Computed values

Formula, Symmetry, Case, Theory, Remark, Result
MgSr₂S₃, P3̄m1, "Cuᵢ⁰ center, cell size N_atoms = 24", DD-RSH-CAM, -, computed widest gap near the Fermi level 3.346 eV; computed gap between filled and empty levels 0.000 eV
Cs2LiSb, Cmcm, "(010) surface, 8.7 Å film", HISS, doubtful: it includes the strain energy of another functional's geometry, surface energy 0.27 J/m²